DFT results

Pmc21 InGaN2(100) [wurtzite (11-20)] on I4/mcm AgAuF4(100) by r²SCAN+rVV10 with HSE06 band edges -> valence-band edge of InGaN2 above that of AgAuF4 0.128 eV, conduction-band edge of InGaN2 above that of AgAuF4 -0.578 eV
sodium iodide (100)/barium selenide (100) heterojunction, lattice match 2 by r²SCAN+rVV10 with HSE06 band edges -> valence-band edge of NaI above that of BaSe -0.177 eV, conduction-band edge of NaI above that of BaSe 1.62 eV